DFT results

[HSE06] V8O15 in P-1: highest spin magnetic moment among all atomic sites = 1.355 μ_B
[HSE06] HfVW2O10 in Cm: highest spin magnetic moment among all atomic sites = 0.955 μ_B
[DSH] MgVO3 in Cmcm, -3% biaxial strain in the (010) plane: highest spin magnetic moment among all atomic sites = 1.066 μ_B, median energy of optical excitations = 13.46 eV
[HSE06] RuTi2O6 in P312, -1.5% biaxial strain in the (0001) plane: highest spin magnetic moment among all atomic sites = 1.424 μ_B
[HSEsol] Cr2BiTe6 in P-31m: highest spin magnetic moment among all atomic sites = 3.145 μ_B
[LDA] manganese triiodide in P63/mcm, magnetic ordering: 90° spiral: highest spin magnetic moment among all atomic sites = 3.626 μ_B, energy relative to the ferromagnetically initialized state = 12.36 meV per Mn atom
[HSE06] ErAgTe2 in P-421m, at 4 GPa: highest spin magnetic moment among all atomic sites = 3.000 μ_B
[OFR2] CsKRhF6 in P3m1, applied [0001]–[1-100] shear of +4.5%: highest spin magnetic moment among all atomic sites = 0.695 μ_B
[EV93] trirutile Ta2VO6, +1% (001) biaxial strain (remark: not the ground state): highest spin magnetic moment among all atomic sites = 2.432 μ_B, median energy of optical excitations = 1.754 eV
[HSE06] WTi3O8 in Immm, +2.4% (001) biaxial strain: highest spin magnetic moment among all atomic sites = 1.164 μ_B
[HSE06] KFeO6I in P312, under an applied pressure of 5 GPa: highest spin magnetic moment among all atomic sites = 1.925 μ_B, median energy of optical excitations = 8.615 eV
[r2SCAN] CsKMoOF5 in Imm2, +1% (010) biaxial strain: highest spin magnetic moment among all atomic sites = 0.896 μ_B, elastic strain energy = -0.142 meV per atom, average of the two in-plane principal stresses (tension taken as positive) = 0.182 GPa